Computed values

DFT (PBEsol) run on Na8Mo2N4SO3 (P1) (remark: doubtful) finished: m_h* (harmonic average over directions) = 6.770 m_e
DFT (PBEsol) run on Ti4CoCu8Al3 intermetallic (P4/mmm), +1.6% biaxial strain in the (001) plane finished: volume per atom = 13 Å3/atom
DFT-LDA run on nickeline (NiAs), +2.25% biaxial strain in the (0001) plane (remark: without LO-TO splitting) finished: highest optical phonon frequency at Γ = 318 cm⁻¹
DFT (PBEsol) run on δ-SnAu (P63/mmc) finished: ΔE_f = -0.2 eV per atom [experimental value: formation enthalpy -30.1 kJ/mol (NiAs type, 298 K)]
MACE-MPA-0 (machine-learned potential) run on lanthanum silicide LaSi3 (Pm-3m) finished: shear modulus (VRH average) = 39.34 GPa, E_Hill = 101.9 GPa, C11 = 126.1 GPa, C12 = 61.09 GPa, C44 = 44.70 GPa, maximum zone-centre phonon frequency ω_max of the modelled cell = 226.2 cm⁻¹
DFT (PBEsol) run on Mg2La2Sb2P (I4/mmm) finished: frequency of the lowest Γ-point optical mode (negative values denote imaginary frequencies) = -48.44 cm⁻¹
DFT (r2SCAN) run on In3Ga3PSb5 (Pm) finished: volume per atom = 30 Å3/atom
PET-OMAD-S (machine-learned potential) run on SrIr3Ga2 intermetallic (P6/mmm), +1.12% shear strain between [1-100] and [11-20] finished: elastic strain energy = 0.509 meV/atom, shear stress σ_s = 0.851 GPa
DFT (PBEsol) run on epsilon-Bi2O3 finished: theoretical min. direct gap = 2.251 eV [experimental value: Bi2O3 (β, tetragonal, P-421c): band gap 2.58 eV]
DFT (PBEsol) run on B19 MoPt, +3% biaxial strain in the (001) plane, other dimensions held finished: theoretical E_gap = 0.0 eV
PET-MAD-S 1.6 (machine-learned potential) run on ordered Zn0.5Hg0.5S0.25Se0.75 (P3m1) finished: shear modulus (VRH average) = 19.78 GPa, E_Hill = 52.95 GPa, C11 = 78.24 GPa, C12 = 42.04 GPa, C13 = 36.66 GPa, C33 = 107.2 GPa
SevenNet-0 (machine-learned potential) run on SrFe2ZrO6 (P4/mmm) finished: volume per atom = 12 Å3/atom
rev-vdW-DF2 run on TiPt3Li2 intermetallic (Cmmm), on the lattice of TiPt3Au2 finished: DOS within ~0.2 eV of E_F = 0.466 states/eV per atom
DFT (PBEsol) run on Sr3Ga2Cu2O5Se2 (I4/mmm), +0.5% uniaxial strain along [100] finished: volume per atom = 15 Å3/atom
rev-vdW-DF2 run on P (R-3m) finished: calculated density = 2.845 g/cc, average nearest-neighbor distance ⟨d_NN⟩ = 2.283 Å, a = 3.384 Å, cell parameter along the c axis = 21.88 Å, P-site bond length averaged over the 3 nearest neighbours = 2.283 Å [experimental value: P (cubic P4, I-43m): density 1820 kg/m³ (298 K)]
SevenNet-0 (machine-learned potential) run on ordered Zr0.8Ti0.2Zn (P4/mmm) finished: ΔE_f = -0.2 eV per atom
DFT (PBEsol) run on CaScAl6 intermetallic (P4/mmm) finished: volume per atom = 18 Å3/atom
SevenNet-l3i5 (machine-learned potential) run on ZrNb5Ir2 intermetallic (P-4m2) finished: C44 = 32.67 GPa, isotropic Poisson ratio (VRH) = 0.420, polycrystalline P-wave velocity = 4.742 km s⁻¹, shear sound speed (polycrystalline) = 1.765 km s⁻¹, θ_D from elastic constants = 228.5 K
DFT (r2SCAN) run on Hf2Nb2CN (P3m1), on the lattice of Ti2Nb2CN finished: average nearest-neighbor distance ⟨d_NN⟩ = 2.159 Å, Hf-site bond length averaged over the 3 nearest neighbours = 2.196 Å
DFT (PBEsol) run on WNi8 (I4/mmm) finished: frequency of the lowest Γ-point optical mode (negative values denote imaginary frequencies) = 151.7 cm⁻¹
hybrid DFT (HSE06) run on calcium vanadium oxide Ca3V2O8 (C2/m) finished: a = 9.976 Å, b-axis length = 5.523 Å, cell parameter along the c axis = 6.791 Å, calculated density = 3.402 g/cc, average nearest-neighbor distance ⟨d_NN⟩ = 1.834 Å, cell angle beta (conventional cell) = 114.0 ° [experimental value: Ca3V2O8 (II, trigonal, R3c): density 3.172 g/cm³]
hybrid DFT (HSE06) run on Cs3RbK2BiAs (P3m1) finished: volume per atom = 49 Å3/atom
DFT (PBEsol) run on potassium gadolinium ruthenium oxide KGdRu2O6 (P4/mmm) finished: volume per atom = 12 Å3/atom
M06-SX run on ordered Al2CS0.5Se0.5 (I-4) finished: theoretical min. direct gap = 2.440 eV, m_h* (harmonic average over directions) = 0.446 m_e